Simulation summary

When a neutral missing nitrogen atom in ordered Sc₀.₅Ga₀.₅N [R3̄m, #166] (cell size N_atoms = 28) is calculated with GGA-PBEsol, the mean outward shift of the defect site's first shell of neighbours is 0.046 Å and the largest shift of a host atom is 0.059 Å.
We ran GGA-PBE on a neutral missing cobalt atom in NiCoSi₄ [P4/mmm, #123] (cell size N_atoms = 24) and found that its mean outward shift of the defect site's first shell of neighbours is -0.015 Å and its largest shift of a host atom is 0.260 Å.
When a neutral missing phosphorus atom (site 3 of 3) in Sn₂PbZn₃P₆ [P4̄m2, #115] (cell size N_atoms = 24) is calculated with GGA-PBE, the mean outward shift of the defect site's first shell of neighbours is 0.047 Å and the largest shift of a host atom is 0.423 Å.
When a neutral titanium-on-tungsten antisite in WTi [Pm3̄m, #221] (cell size N_atoms = 32) is calculated with r²SCAN, the mean outward shift of the defect site's first shell of neighbours is 0.043 Å and the largest shift of a host atom is 0.043 Å.
We ran GGA-PBE on a neutral missing oxygen atom (site 6 of 6) in Ti₂ZrPb₃O₉ [Pmm2, #25] (cell size N_atoms = 30) and found that its mean outward shift of the defect site's first shell of neighbours is 0.414 Å and its largest shift of a host atom is 0.599 Å.
We ran GGA-PBEsol on a neutral vacancy in fcc Co (cell size N_atoms = 27) and found that its mean outward shift of the defect site's first shell of neighbours is -0.006 Å and its largest shift of a host atom is 0.008 Å.
We ran r2SCAN+D3(BJ) on a neutral Se-on-W antisite (next to 6 S) in W2S3Se [P3m1] (24-atom cell) and found that its mean outward shift of the defect site's first shell of neighbours is 0.076 Å and its largest shift of a host atom is 0.122 Å.
When a neutral germanium-on-silicon antisite in ordered Ge₁.₅Si₁.₅N₄ [R3̄m, #166] (cell size N_atoms = 28) is calculated with GGA-PBE, the mean outward shift of the defect site's first shell of neighbours is 0.064 Å and the largest shift of a host atom is 0.071 Å.